DFT results

r2SCAN+rVV10 run on Y4AsTe2Se [P2/m] finished: mean Bader charge on yttrium atoms = 1.69 e, mean Bader charge on arsenic atoms = -2.12 e, mean Bader charge on tellurium atoms = -1.46 e, mean Bader charge on selenium atoms = -1.70 e
r2SCAN+U+rVV10 run on cesium sodium molybdenum bromide (Cs2NaMoBr6) [Fm-3m] finished: mean Bader charge on cesium atoms = 0.86 e, mean Bader charge on sodium atoms = 0.87 e, mean Bader charge on molybdenum atoms = 1.57 e, mean Bader charge on bromine atoms = -0.69 e
r²SCAN run on zirconium aluminum tin antimonide (Zr10AlSnSb4) [I422] finished: mean Bader charge on zirconium atoms = 0.96 e, mean Bader charge on aluminum atoms = -0.85 e, mean Bader charge on tin atoms = -1.91 e, mean Bader charge on antimony atoms = -1.71 e
r2SCAN+U run on lithium cobalt fluoride (Li4CoF6) [Cmcm] finished: mean Bader charge on lithium atoms = 0.91 e, mean Bader charge on cobalt atoms = 1.54 e, mean Bader charge on fluorine atoms = -0.86 e
r²SCAN run on titanium sulfide (Ti3S) [I-4] finished: mean Bader charge on titanium atoms = 0.61 e, mean Bader charge on sulfur atoms = -1.84 e
r²SCAN run on Ca5In2 [R-3m] finished: mean Bader charge on calcium atoms = 1.24 e, mean Bader charge on indium atoms = -3.09 e
r²SCAN run on La-Y-Sc compound LaY15Sc4 [P4/mmm] finished: mean Bader charge on lanthanum atoms = -0.15 e, mean Bader charge on yttrium atoms = 0.21 e, mean Bader charge on scandium atoms = -0.62 e
r²SCAN run on La-Ni-In compound La2Ni2In [Cmmm] finished: mean Bader charge on lanthanum atoms = 1.29 e, mean Bader charge on nickel atoms = -0.88 e, mean Bader charge on indium atoms = -0.81 e
r²SCAN run on Ti-Nb-Ga compound Ti5NbGa4 [P4/mmm] finished: mean Bader charge on titanium atoms = 0.97 e, mean Bader charge on niobium atoms = -0.61 e, mean Bader charge on gallium atoms = -1.06 e
r²SCAN run on Y2Zn4Al3 [Cmce] finished: mean Bader charge on yttrium atoms = 1.55 e, mean Bader charge on zinc atoms = -1.08 e, mean Bader charge on aluminum atoms = 0.41 e
r²SCAN run on calcium nickel rhodium arsenide (Ca2Ni3RhAs4) [P-4m2] finished: mean Bader charge on calcium atoms = 1.41 e, mean Bader charge on nickel atoms = -0.10 e, mean Bader charge on rhodium atoms = -0.44 e, mean Bader charge on arsenic atoms = -0.52 e
r2SCAN+rVV10 run on Ca2SnGeSe4 [P2/m] finished: mean Bader charge on calcium atoms = 1.48 e, mean Bader charge on tin atoms = 0.98 e, mean Bader charge on germanium atoms = 0.80 e, mean Bader charge on selenium atoms = -1.18 e
r²SCAN run on Tb2Te4O11 [C2/c] finished: mean Bader charge on terbium atoms = 2.29 e, mean Bader charge on tellurium atoms = 2.36 e, mean Bader charge on oxygen atoms = -1.27 e
r²SCAN run on Sr4PdPt2 [Cm] finished: mean Bader charge on strontium atoms = 1.24 e, mean Bader charge on palladium atoms = -1.52 e, mean Bader charge on platinum atoms = -1.72 e
r²SCAN run on Y2HfSe5 [Pnma] finished: mean Bader charge on yttrium atoms = 1.96 e, mean Bader charge on hafnium atoms = 2.09 e, mean Bader charge on selenium atoms = -1.20 e
r²SCAN run on yttrium manganese aluminum germanide (YMn6AlGe5) [P-6m2] finished: mean Bader charge on yttrium atoms = 1.63 e, mean Bader charge on manganese atoms = 0.15 e, mean Bader charge on aluminum atoms = 0.91 e, mean Bader charge on germanium atoms = -0.69 e